Sc₅CoIn₂ in Pbam, orthorhombic | r2SCAN | Curie Weiss temperature 219 K